First-principles data

## monoclinic zirconium oxide (space group No. 14), Cl at the O position, +2 charge state, spin-1/2, at the O site with 3 Zr neighbors at an average distance of 2.09 Å, near-C1 symmetry
DD-PBE0 on HSE06 geometries results
remark: this charge is never the stable one
total spin population on the Cl atoms: 0.17 electrons
total spin population on the O atoms: 0.86 electrons
total spin population on the Zr atoms: -0.03 electrons